| formula | symmetry | case | theory | remark | result | experiment |
|---|---|---|---|---|---|---|
| Al2Ga2InP5 | Imm2 | - | GFN1-xTB (tight binding) | - | min. optical phonon freq. at Γ (imag. as negative) 55.36 1/cm | - |
| Zn2SrO3 | Immm | - | MACE-MPA-0 (machine-learned potential) | - | average volume per atom 12.9 Å³/atom | - |
| SnGeP2 | I-42d | - | SevenNet-l3i5 (machine-learned potential) | doubtful: it relaxed to a cell whose proportions differ from the given one's by over 8%; without LO-TO splitting | highest phonon wavenumber at q = 0 (without LO–TO splitting) 325 1/cm | - |
| AlB2-type Zn2Sc | - | - | OFR2 | - | mean density of states in a window of roughly ±0.4 eV centred on EF 0.644 states/eV per atom | - |
| RhAsSe | P213 | - | r2SCAN meta-GGA | - | average volume per atom 17.7 Å³/atom | - |
| RuPt | Pmma | on the lattice of RuRh | r2SCAN meta-GGA | - | EPC constant λ 0.551; mean free path of electrons at room temperature 3.819 nm | - |
| Ge3Sn2S3Se2 | R3m | at 2 GPa | DFT (PBEsol) | - | average volume per atom 21.3 Å³/atom | - |
| Cu2LiAsS4 | I-42m | - | r2SCAN+SOC | - | ΔHf -0.53 eV per atom | - |
| NbW2Ta | C2/m | - | r2SCAN+rVV10+SOC | - | ΔHf -0.04 eV per atom | - |
| Pb2Zn4Se4TeS | Cm | - | r2SCANh | - | computed minimum direct band gap 2.242 eV | - |
| BaCa3H4N4 | I4mm | - | DFT (PBEsol) | - | ΔHf -0.75 eV per atom | - |
| AlYO2S | P4mm | - | DFT (PBEsol) | - | ε(0) 10.8 | - |
| Sc4SrBaS4Se4 | C222 | under an applied pressure of 4 GPa | DFT (PBEsol) | without LO-TO splitting | highest phonon wavenumber at q = 0 (without LO–TO splitting) 402 1/cm | - |
| In4SSe3Te2 | R3m | - | r2SCAN+D4 | - | mean density of states in a window of roughly ±0.2 eV centred on EF 0.162 states/eV per atom | - |
| Ni2TaB2 | I4/mmm | constrained to the HfNi2B2 lattice | r2SCAN meta-GGA | - | mean density of states in a window of roughly ±0.2 eV centred on EF 0.613 states/eV per atom; Drude ħω_p (rms average over x, y and z) 5.201 eV; ab-plane unscreened plasma frequency 4.069 eV; c-axis Drude plasma frequency 6.931 eV; direction-averaged resistivity scaling figure of merit (ρ0λ) 9.170 10⁻¹⁶ Ω m²; in-plane ρλ product 14.28 10⁻¹⁶ Ω m² | - |
| brookite titanium(IV) oxide | Pbca | - | HSE06 hybrid DFT | - | computed band gap 3.89 eV | band gap 3.0 eV (brookite) |
| SrLi2Na2P2 | R-3m | - | DFT (PBEsol) | - | Voigt–Reuss–Hill shear modulus 29.52 GPa; isotropic Young's modulus in the Voigt–Reuss–Hill (VRH) scheme 70.02 GPa; elastic stiffness constant C11 87.62 GPa; elastic stiffness constant C12 18.23 GPa; elastic stiffness constant C13 17.67 GPa | - |
| NiZr2Ge | P2_1/m | - | BLYP | doubtful: it includes the strain energy of another functional's geometry | ΔHf -0.57 eV per atom | - |
| Ga3In2P2As3 | Imm2 | - | HSE06 hybrid DFT | - | computed band gap 1.10 eV | - |
| CrCoNi2 | P4/mmm | - | MS-PBEl | - | average volume per atom 10.9 Å³/atom | - |
| RuAg4 | R-3m | on the lattice of RuPt4 | DFT (PBEsol) | - | mean density of states in a window of roughly ±0.2 eV centred on EF 0.675 states/eV per atom; degree of spin polarisation around EF 4.10 % | - |
| Ti2AgZnGa2 | P-6m2 | at 12 GPa | HSE06 hybrid DFT | - | average volume per atom 14.6 Å³/atom | - |
| Ga3RhIr2Mg3 | P-62m | - | HSE12s+SOC | - | average volume per atom 15.4 Å³/atom | - |
| AgLu2C | R-3m | - | r2SCAN meta-GGA | - | volumetric mass density 10.14 g cm⁻³; mean NN distance 2.571 Å; unit-cell edge length a 3.541 Å; length of lattice vector c 21.24 Å; average distance from the Lu site to its 3 nearest neighbors 2.412 Å | - |